Computed values

hexagonal MnRhP in #189, neutral manganese monovacancy (V_Mn), Mn-rich conditions
functional: r2SCAN
formation energy: 1.0 eV

tetragonal BaPtZnSn2 in #129, neutral tin monovacancy (V_Sn), 2c position, (x, y, z) = (0.25, 0.25, 0.86), tin-rich environment
functional: r2SCAN
remark: ends as Zn on Sn's site beside a vacancy of Zn
formation energy: 1.4 eV

cubic Ti3NiAl2N in #227, neutral aluminum monovacancy (V_Al), Al-rich conditions
functional: r2SCAN
formation energy: 3.2 eV

monoclinic Sb2S3 (antimony(III) sulfide) in #12, neutral sulfur monovacancy (V_S), 4i site at (0.15, 0, 0.17), S-rich conditions
functional: r²SCAN+rVV10
formation energy: 1.5 eV

high quartz (silicon dioxide), neutral silicon monovacancy (V_Si), Si-rich conditions
functional: r2SCAN
formation energy: 15.5 eV

L12 trinickel aluminide, neutral aluminum monovacancy (V_Al), Al-rich conditions
functional: r2SCAN
formation energy: 3.7 eV

delafossite copper(I) aluminate in #166, neutral copper monovacancy (V_Cu), Cu-rich conditions
functional: r2SCAN
formation energy: 1.1 eV

γ-Nb4N3, neutral niobium monovacancy (V_Nb), lattice site 4e, (x, y, z) = (0, 0, 0.26), at the Nb-rich chemical potential
functional: r2SCAN
formation energy: 1.7 eV

Zr3Si in P42/n, neutral Zr vacancy, site 8g at 0.03 0.57 0.24, Zr-rich
functional: r2SCAN
formation energy: 2.9 eV

orthorhombic SrNi5As3 in #63, neutral arsenic monovacancy (V_As), Wyckoff site 8f, x = 0, y = 0.38, z = 0.54, As-rich chemical potential
functional: r2SCAN
formation energy: 2.9 eV

tetragonal Nb4CoSi in #124, neutral silicon monovacancy (V_Si), Si-rich conditions
functional: r2SCAN
formation energy: 3.6 eV

tetragonal Fe4Ge in #87, neutral germanium monovacancy (V_Ge), Ge-rich conditions
functional: r2SCAN
remark: ends as Fe on Ge's site beside a vacancy of Fe
formation energy: 1.5 eV

orthorhombic CoCrO4 (cobalt(II) chromate) in #63, neutral chromium monovacancy (V_Cr), Cr-rich conditions
functional: r²SCAN+U
formation energy: 9.1 eV

monoclinic Y7ScO12 in #15, neutral yttrium monovacancy (V_Y), lattice site 4e, (x, y, z) = (0, 0.22, 0.25), at the Y-rich chemical potential
functional: r2SCAN
formation energy: 13.7 eV

YMn6Ge6 in P6/mmm, neutral Y vacancy, Y-rich
functional: r2SCAN
formation energy: 3.5 eV

monoclinic VTe2 (vanadium ditelluride) in #12, neutral vanadium monovacancy (v_V), V-rich conditions
functional: r²SCAN+rVV10
formation energy: 2.2 eV

spinel zinc thioaluminate, neutral sulfur monovacancy (V_S), S-rich conditions
functional: r2SCAN
formation energy: 4.0 eV

orthorhombic ScOBr (scandium oxybromide) in #59, neutral oxygen monovacancy (V_O), O-rich conditions
functional: r²SCAN+rVV10
formation energy: 7.0 eV

La3B2N4 in Immm, neutral La vacancy, site 2a at 0 0 0, La-rich
functional: r2SCAN
formation energy: 4.2 eV

cubic Nb3Al2C in #213, neutral carbon monovacancy (V_C), C-rich conditions
functional: r2SCAN
formation energy: 2.0 eV

Co2PdTa4Se12 in C2/m, neutral Pd vacancy, Pd-rich
functional: r²SCAN+rVV10
formation energy: 2.5 eV

Cs2SnSe2S in C2/m, neutral Sn vacancy, Sn-rich
functional: r²SCAN+rVV10
formation energy: 2.5 eV

orthorhombic ZrMoSi in #62, neutral molybdenum monovacancy (V_Mo), Mo-rich conditions
functional: r2SCAN
formation energy: 2.5 eV

Ba2CaMoO6 in Fm-3m, neutral O vacancy, O-rich
functional: r2SCAN
formation energy: 4.4 eV